First-principles data

| Crystal | Symmetry | Method | Result |
|---|---|---|---|
| Sc2Cu2Ge3 | Cmcm | r²SCAN | ħω_p (intraband, unscreened) 2.86 eV; smallest principal Drude plasma energy ħω_p 1.70 eV; energy of the lowest plasmon mode 16.37 eV; solar energy absorption of an opaque layer 47 %; fraction of daylight transmitted by a 10-nm-thick film 20 %; hyperbolic window width 0.00 eV |
| orthorhombic In3Se | Cmmm, #65 | r2SCAN+rVV10 | ħω_p (intraband, unscreened) 5.64 eV; smallest principal Drude plasma energy ħω_p 5.41 eV; energy of the lowest plasmon mode 12.65 eV; plasmonic quality factor −ε1/ε2 at 633 nm 0.35; solar energy absorption of an opaque layer 36 %; fraction of daylight transmitted by a 10-nm-thick film 26 % |